Simulation summary

M-LiO8Ta3 by HSE06 → HSE06 BTE lattice thermal conductivity κ_L in the best-conducting direction at 300 K 3.41 W/(m K)
YScNi2Sb2 (space group P-4m2), temperature: 300 by HSE06 → HSE06 BTE lattice thermal conductivity κ_L in the best-conducting direction at 300 K 9.22 W/(m K), average isotopically pure lattice thermal conductivity at 300 K (BTE, HSE06) 9.02 W/(m K), four-phonon scattering fraction for heat-carrying phonons at 300 K (BTE, HSE06) 6.8 %, phonon mean-free-path at a normalised accumulated thermal conductivity of 0.5 at 300 K (Peierls–Boltzmann equation, HSE06) 26.8 nm, HSE06 lattice thermal conductivity in the a direction at 300 K from the phonon BTE 9.22 W/(m K), bb component of the lattice thermal conductivity tensor at 300 K (BTE with HSE06 force constants) 9.22 W/(m K)